transition-state theory on r2SCAN+rVV10 run on amorphous SiO2 with 4.1 OH per nm², reaction O-H* + Ru(EtCp)2 → O-Ru(EtCp)* + EtCpH (Ru(EtCp)2 = bis(ethylcyclopentadienyl)ruthenium) at a full inhibitor layer of (dimethylamino)trimethylsilane (bound by SiMe3(NMe2) + H* → SiC3H9* + C2H7N; 2.8 per nm²), less one molecule per cell,, 1.45 nm² cell, gas at 10 Pa (remark: not checked against measurements; one patch of a glass that a learned potential made; the slab has a lower form; with estimated vibrations) finished: decadic logarithm of the rate constant for release of the gaseous product from the surface in s⁻¹ at 250 °C = 5.0, log10 of the reaction probability per surface collision at 250 °C = -24.5